1. pseudobrookite-type CoTi2O5: r2SCANh formation energy from the elements -2.90 eV per atom
2. Sr4MnTi3O12 in R-3m: r2SCAN+U formation energy from the elements -3.23 eV per atom
3. LiAlTe2 in I-42d: a learned potential, harmonic, on a structure that the potential relaxed and DFT didn't lowest Γ-point optical phonon frequency from a machine-learned potential (negative if imaginary) 54 1/cm, highest zone-centre mode wavenumber from an ML force field neglecting LO/TO splitting 352 1/cm, lowest cell-doubling zone-boundary phonon frequency (MLIP, imaginary modes shown as negative) 36 1/cm, largest imaginary phonon frequency from a machine-learning potential (given as negative, 0 if none) 0 1/cm, highest phonon frequency from a machine-learned interatomic potential 377 1/cm, MLIP-predicted mean phonon wavenumber 200 1/cm
4. Ba7Ti2Nb4O21 in R-3m: r²SCAN volumetric mass density 6.14 g/cm³, energy relative to competing phases 1 meV/atom, E_coh per atom 6.47 eV per atom
5. CuZn2V2O8 in P-1: Boltzmann equation in the hybrid HSE06 (remark: without scattering by spins) HSE06 anisotropy ratio (max/min) of the lattice thermal conductivity at 300 K 1.97, lowest principal lattice thermal conductivity κ_lat at T = 300 K with the HSE06 hybrid functional 3.62 W/mK, average lattice thermal conductivity at 300 K from the Boltzmann transport equation (HSE06) 5.52 W/mK
6. PtGe2 in Pnnm: the Boltzmann equation for a metal (on r2SCAN's electron-phonon coupling, with PBEsol's spin-orbit correction) electron λ_mfp (300 K, r2SCAN, any SOC correction applied) 6.9 nm, intrinsic (phonon-limited) resistivity ρe-ph at T = 300 K (r²SCAN plus SOC correction, if any) 31.24 micro-ohm cm, 300 K resistivity of 8-nm-wide square nanowires from r2SCAN, corrected for spin-orbit interaction where applicable 35.3 micro-ohm cm, Drude transport lifetime τtr at T = 300 K 10.1 fs, r2SCAN electrical resistivity anisotropy ratio (max/min, including any SOC correction) 2.26, r2SCAN electron-phonon resistivity at 300 K in the lowest-resistivity direction, including any SOC correction 21.14 micro-ohm cm
7. B3 MgSe: r2SCAN+rVV10 total magnetic moment per atom 0.00 Bohr magnetons per atom
8. Ba3CaGa3 in P6_3/mmc, (41-50) facet: r²SCAN surface formation energy 0.58 J/m^2
9. MgIrIn5 in P4/mmm, (113) surface: r²SCAN work function Φ 3.80 eV
10. Hf2BN in Cmcm: Eliashberg theory (on r2SCAN's linear response, with PBEsol's spin-orbit correction) λ × mean-squared phonon energy from r2SCAN (SOC correction included, if any) 661 meV², ω_log (r2SCAN, with any SOC correction) 24.4 meV
11. Sr2P2Se6 in P2_1/c: AMSET without the carriers' screening of phonons (r2SCAN's bands fitted to HSE06's, with spin-orbit coupling) μp at 600 K from AMSET 1 cm² V⁻¹ s⁻¹, peak thermoelectric power factor (PF) for holes calculated with AMSET at 600 K 2.3 μW/(cm K²), p-type Seebeck coefficient S (10¹⁹ cm⁻³, 600 K, AMSET) 513 uV/K, p-type zT_max at 600 K for an assumed κ_lat 0.13, AMSET-calculated p-type mobility at 600 K along the axis with the second-highest mobility 1 cm² V⁻¹ s⁻¹, intrinsic hole–polar-phonon scattering rate at 600 K 469.3 per ps
12. MgB12 in Fm-3m: r²SCAN total magnetic moment per atom 0.00 Bohr magnetons per atom
13. Cu3Au-type Ni3Sn: r²SCAN total magnetic moment per atom 0.00 Bohr magnetons per atom
14. Ta2Ni9Cu in C2/m, (100) surface, no spin: r²SCAN surface formation energy 2.22 J/m^2
15. LiCu2PS4 in I-42m: HSE06 atomic volume 18.2 Å³ per atom
16. Y2Ir2Sn in Immm: r2SCAN+rVV10 total magnetic moment per atom 0.00 Bohr magnetons per atom
17. Pt3ZnB in R-3m: r²SCAN atomic volume 14.2 Å³ per atom
18. KNa2PS4 in P-42_1c: r²SCAN atomic volume 23.1 Å³ per atom
19. Hf5N4 in P-3m1: r²SCAN atomic volume 12.8 Å³ per atom
20. 2H-TaS2, wavelength: 500, thickness: 10: r²SCAN color coordinate a* 3, b* value -8, metric chroma (C*) 9, planar-surface αs 70 %, T_vis (daylight, 10 nm thick film) 73 %, bandwidth of hyperbolic dispersion 0.65 eV
21. In2HfO5 in Pnma, (013) surface: r²SCAN ionization potential 6.75 eV
22. PrMo2Si2C in P4/mmm, (103) facet: r²SCAN surface formation energy 1.84 J/m^2
23. SiSe2 in P2_1/c: AMSET (on r2SCAN's bands) electron drift mobility in the photodiode 50.6 cm² V⁻¹ s⁻¹, μp in the photodiode 11.0 cm² V⁻¹ s⁻¹
24. Th2IrBr2 in R-3m: r²SCAN smallest principal value of ħω_p 0.43 eV, ωp,mid/ωp,max (principal values) 1, planar-surface αs 67 %, T_vis (daylight, 10 nm thick film) 64 %, plasmonic quality factor −ε1/ε2 at 633 nm 0.00, reflectance at 633 nm 22 %
25. HoFe3B2 in P6/mmm: r2SCAN+rVV10 formation energy from the elements -0.27 eV per atom
26. Fe5B2 in Cmmm, (101) facet: r2SCAN+rVV10 work function Φ 5.05 eV
27. Sc2Ni2Zn in Immm: r²SCAN volumetric mass density 5.79 g/cm³, energy relative to competing phases -18 meV/atom, E_coh per atom 4.26 eV per atom, electronic density of states at the Fermi level N(EF) 0.59 per eV per atom
28. BiSc3S6 in Fdd2: r2SCAN+rVV10 shear modulus of elasticity 35 GPa, Young's modulus E 88 GPa
29. Ag2SiSe3 in Cc, (11-1) surface: r²SCAN surface formation energy 0.30 J/m^2
30. Zr2Ti2N3 in C2/m: phonons alone in r2SCAN, at 300 K electron λ_mfp (300 K, r2SCAN, any SOC correction applied) 4.3 nm, resistivity due to electron-phonon scattering at 300 K 37.98 micro-ohm cm
31. HfNb3C4 in Pm-3m: r²SCAN total magnetic moment per atom 0.00 Bohr magnetons per atom
32. Ag2BeSnSe4 in I-42m, temperature: 100, grain: 2: r2SCAN+rVV10 κL along c at 100 K (r2SCAN-BTE) 2.31 W/mK